DFT results

cubic CaZrO<sub>3</sub> in Pm-3m, cubic / PBEsol / effective mass of electrons 0.50 m0
Cs<sub>2</sub>LiInCl<sub>6</sub> in R-3m, rhombohedral, +0.8% isotropic strain within the (0001) plane / r2SCAN / effective mass of electrons 0.85 m0
ordered ZnSe<sub>0.6</sub>Te<sub>0.4</sub> in Imm2, orthorhombic, [001] axis strained uniaxially by +1% / PBEsol / effective mass of electrons 0.08 m0
InYAl2N4 in P-42m / r2SCAN / effective mass of electrons 0.24 m0
ordered In<sub>0.5</sub>Ga<sub>0.5</sub>S in P6<sub>3</sub>mc, hexagonal / PBE+D3(BJ) / effective mass of electrons 0.16 m0
Si<sub>2</sub>GeO<sub>6</sub> in C2, monoclinic / r2SCAN / effective mass of electrons 0.52 m0
NaInW<sub>2</sub>O<sub>8</sub> in P2, monoclinic, lattice parameters set to CuInW<sub>2</sub>O<sub>8</sub> values / PBE+U (remark: doubtful) / effective mass of electrons 2.43 m0
GaSc<sub>3</sub>O<sub>6</sub> in R3, rhombohedral, -1% isotropic strain within the (0001) plane / r2SCAN / effective mass of electrons 1.82 m0
ScInGa<sub>2</sub>O<sub>6</sub> in Cm, monoclinic, +2% isotropic strain within the (001) plane / PBE / effective mass of electrons 0.30 m0
InSc3N4 in Pmm2 / PBE (remark: doubtful) / effective mass of electrons 0.39 m0
willemite-II Si3N4 in I-43d, +2.4% uniaxial strain along [001] / GFN1-xTB (tight binding) / effective mass of electrons 0.75 m0; vs lab value: Si3N4 (amorphous): electron mass = 0.5 m_e (film, approximate value)
ordered Sn<sub>0.5</sub>Ge<sub>0.5</sub>C in Cm, monoclinic, -0.5% isotropic strain within the (001) plane / r2SCAN / effective mass of electrons 0.18 m0
ordered In<sub>0.25</sub>Ga<sub>0.25</sub>Al<sub>0.5</sub>N in P-4m2, tetragonal / PBE / effective mass of electrons 0.19 m0
ordered AlSe<sub>0.5</sub>S<sub>0.5</sub> in R3m, rhombohedral / LDA / effective mass of electrons 0.43 m0
Na<sub>6</sub>Cl<sub>5</sub>I in Cmmm, orthorhombic / LDA / effective mass of electrons 0.36 m0
GaBN<sub>2</sub> in P-6m2, hexagonal / rev-vdW-DF2 / effective mass of electrons 0.77 m0
TaNbO<sub>5</sub> in Pm, monoclinic, [100] axis strained uniaxially by -0.75% / PBE (remark: doubtful) / effective mass of electrons 0.55 m0
GeSi5 in P3m1 / LDA / effective mass of electrons 0.27 m0
ordered Sn<sub>0.5</sub>Ge<sub>0.5</sub>O in P4/nmm, tetragonal, -0.8% isotropic strain within the (001) plane / LDA / effective mass of electrons 0.23 m0
Bi<sub>2</sub>Te<sub>3</sub> in Pnma, orthorhombic / RPBE / effective mass of electrons 0.20 m0; vs lab value: Bi2Te3 (tetradymite, R-3m): electron mass = 0.58 m_e (density-of-states)
ordered Zr<sub>0.25</sub>Ti<sub>0.75</sub>O<sub>2</sub> in C222, orthorhombic, +2.4% isotropic strain within the (010) plane / GFN1-xTB (tight binding) (remark: doubtful) / effective mass of electrons 1.35 m0
NiTa2O6 in P42/mnm / PBEsol / effective mass of electrons 1.05 m0
orthorhombic MgGeN<sub>2</sub> / GLLB-SC / effective mass of electrons 0.28 m0
La4O4SSe in P2/m, +3.6% biaxial strain in the (001) plane / RPBE / effective mass of electrons 0.97 m0